hexafluoroacetylacetone (enol) adsorbed on amorphous Si3N4 with 4.3 NH2 and 4.3 NH per nm², molecularly adsorbed at 0.86 per nm² by r2SCAN+rVV10 (remark: one small patch, and a learned potential made the glass; the surface is metastable, as it has a lower form; at best metastable, as a reacted form is lower in r2SCAN+rVV10) => shortest nonbonded F···H distance between adsorbate F and surface H 2.27 angstrom, largest change in C-F bond length on adsorption 0.014 angstrom
CF₄ adsorbed on NH₂/NH₃-terminated AlN(0001), 3 NH₂ and 1 NH₃ per 4 top Al atoms, molecularly adsorbed at 1.00 per nm² by r2SCAN+rVV10 (remark: the slab has an unscreened polarization field) => shortest nonbonded F···H distance between adsorbate F and surface H 2.54 angstrom, largest change in C-F bond length on adsorption -0.002 angstrom